Computed values

diamond cubic Si (Fd-3m), interstitial Mn, charge 0, spin 3/2, about C3v symmetry, nucleus: Si with 4 Si at 2.34 to 2.42 Å and 1 Mn at 2.43 Å, 2.43 Å from the atom with the most spin, mean of 3 alike by DD-PBE0 on HSE06 geometries (remark: the isotropic part lacks core polarization) => ²⁹Si a_iso 17.0 MHz, A_dip(²⁹Si) (A∥ = A_iso + 2A_dip) 1.80 MHz
β-silicon nitride, substitutional iron on the silicon site (Fe_Si), charge 0, spin 2, about Cs symmetry, nucleus: Si with 4 N at 1.73 Å, 3.05 Å from the atom with the most spin by DD-PBE0 on HSE06 geometries (remark: the ground state is unsure; the isotropic part lacks core polarization) => ²⁹Si a_iso -3.52 MHz, A_dip(²⁹Si) (A∥ = A_iso + 2A_dip) -0.59 MHz
alpha-quartz silica (P3221), substitutional chromium on the silicon site (Cr_Si), charge -1, spin 3/2, about C2 symmetry, nucleus: Si with 4 O at 1.57 to 1.63 Å, 3.2 Å from the atom with the most spin, mean of 2 alike by hybrid DFT (HSE06) (remark: the isotropic part lacks core polarization) => ²⁹Si a_iso -8.61 MHz, A_dip(²⁹Si) (A∥ = A_iso + 2A_dip) -0.74 MHz
4H-silicon carbide, fluorine-fluorine pair (F_C–F_i), 4H polytype, charge +1, spin 1/2, on the quasi-cubic site of C, about C1 symmetry, nucleus: Si with 1 F at 1.76 Å and 3 C at 1.83 to 1.85 Å, 3.51 Å from the atom with the most spin by PBEsol on HSE06 geometries (remark: probably depends on the cell's size; the isotropic part lacks core polarization) => ²⁹Si a_iso -12.2 MHz, A_dip(²⁹Si) (A∥ = A_iso + 2A_dip) -7.86 MHz